crystal  symmetry  theory  result
ZrNi15Sb4  P4/mmm  r2SCAN  distance between nearest nickel atoms 2.60 Å; closest Ni–Sb contact distance 2.61 Å; closest Zr–Ni contact distance 2.62 Å
Re3Tc  P63/mmc  r2SCAN  distance between nearest rhenium atoms 2.73 Å; closest Re–Tc contact distance 2.73 Å
Li2CeNiO4  I-4m2  r²SCAN+U  closest Ni–O contact distance 2.05 Å; closest Li–O contact distance 2.14 Å; closest Ce–O contact distance 2.20 Å
Ba2Pt6GeB  R-3m  r2SCAN  closest Pt–B contact distance 2.17 Å; closest Pt–Ge contact distance 2.57 Å; closest Ba–Pt contact distance 3.25 Å